Computed values

low-density non-crystalline InGaZnO4 (mass density 4.75 g/cm³), In atom (bonded to 5 O; 3.60 Å from the defect) at interstitial H (charge +1; as a hydroxyl; nearest metals In at 2.7 Å, In at 2.8 Å, Zn at 2.9 Å, In at 3.2 Å and In at 3.6 Å) / LAK on r²SCAN geometries (remark: such values missed their lab check, which had only other elements; a learned potential made the glass; includes a lasting rearrangement of the glass) / C_Q(¹¹⁵In): 258 MHz